Calculated properties

formula & functional & O-H distance in the transition state (breaking bond) [Å] & magnitude of the transition state's imaginary frequency (rigid slab) [cm-1] & net Bader charge on the adsorbate in the transition state [e] & zero-point correction to the forward barrier [eV] \\
\hline
H-transfer step from adsorbed MoO(OH) to the Mo(321) surface, MoO(OH)* → MoO2* + H* & rev-vdW-DF2 & 1.22 & 1278 & -1.37 & -0.17 \\